Simulation summary

When Cu3Au-type TiIr3 is calculated with r²SCAN, the DOS near EF (about ±0.2 eV) is 0.657 states/eV per atom and the Fermi-surface average of vF is 4.880 10⁵ m/s. When CaRhNi (Imma) is calculated with AM05, the DOS near EF (about ±0.2 eV) is 0.789 states/eV per atom.